Simulation summary

Ca₄N₂Se [No. 63]; DFT (r2SCAN); position of the strongest infrared absorption band: 251 cm-1; intensity of the strongest IR band: 1684 km/mol; sum of IR intensities: 5937 km/mol; maximum polar-mode LO frequency ωLO: 530 cm-1
zinc carbodiimide [No. 166]; DFT (r2SCAN); position of the strongest infrared absorption band: 2071 cm-1; intensity of the strongest IR band: 4198 km/mol; sum of IR intensities: 5410 km/mol; maximum polar-mode LO frequency ωLO: 2247 cm-1
CrGaNiO₄ [No. 91]; r²SCAN+U and HSE06; position of the strongest infrared absorption band: 449 cm-1; intensity of the strongest IR band: 1046 km/mol; sum of IR intensities: 4382 km/mol; maximum polar-mode LO frequency ωLO: 743 cm-1
SrAl2O(BO3)2 [R32]; DFT (r2SCAN); position of the strongest infrared absorption band: 1278 cm-1; intensity of the strongest IR band: 4730 km/mol; sum of IR intensities: 9001 km/mol; maximum polar-mode LO frequency ωLO: 1408 cm-1
CrBeLa₃S₇ [No. 173]; r²SCAN and HSE06; position of the strongest infrared absorption band: 164 cm-1; intensity of the strongest IR band: 1257 km/mol; sum of IR intensities: 6340 km/mol; maximum polar-mode LO frequency ωLO: 543 cm-1
VCu₃O₆ [No. 36]; r²SCAN and HSE06; position of the strongest infrared absorption band: 651 cm-1; intensity of the strongest IR band: 2011 km/mol; sum of IR intensities: 6896 km/mol; maximum polar-mode LO frequency ωLO: 985 cm-1
M-type lutetium orthotantalate; DFT (r2SCAN); position of the strongest infrared absorption band: 547 cm-1; intensity of the strongest IR band: 1263 km/mol; sum of IR intensities: 5756 km/mol; maximum polar-mode LO frequency ωLO: 832 cm-1
silver(II) fluorosulfate [No. 14]; r²SCAN and HSE06; position of the strongest infrared absorption band: 1136 cm-1; intensity of the strongest IR band: 1732 km/mol; sum of IR intensities: 7663 km/mol; maximum polar-mode LO frequency ωLO: 1347 cm-1